compound, symmetry, theory, result, measured
rock salt tin(II) sulfide, -, vdW-DF-cx, longitudinal sound speed in the polycrystalline material 4.674 km/s; vt (polycrystal) 2.627 km/s; elastic Debye temperature θD 299.6 K, "SnS (Pnma): longitudinal speed of sound 3715 m/s (ultrasonic pulse echo), transverse speed of sound 1701 m/s (ultrasonic pulse echo); SnS (phase not stated): Debye temperature 270 K (80 K)"
trigonal HfSSe, P3m1, HSE06 hybrid DFT, calculated minimum direct band gap 2.392 eV, -